Q: What does r2SCAN+rVV10 give for V₂CAs₂ [R3̄m]?
A: The computed monolayer band gap is 0.00 eV.

Q: What does r2SCAN+rVV10 give for Sn₅Sr₃S₁₂ [Ia3̄d]?
A: The E_form is -1.08 eV atom⁻¹.

Q: What does HSE06 give for Al on Ga's site next to Li on Zn's site in InGaZnO4 [P2/m] (an ordered alloy)?
A: The (+1/0) charge transition level above the VBM is 0.23 eV, the (+1/0) charge transition level below the CBM is 2.75 eV, the (0/-1) charge transition level above the VBM is 0.48 eV and the (0/-1) charge transition level below the CBM is 2.50 eV.

Task: estimate the HSE06 result for a (0001)-oriented surface of Mo₃WS₈ [P6̄m2] (terminated by S over Mo, S, S and W, from the bulk band edges).
Answer: VBM depth below vacuum 5.63 eV